Crystal & Space group & System & Method & Specific surface energy [J/m^2] \\
\hline
IrRhP & Fm3̄m & (100) slab & r2SCAN & 1.99 \\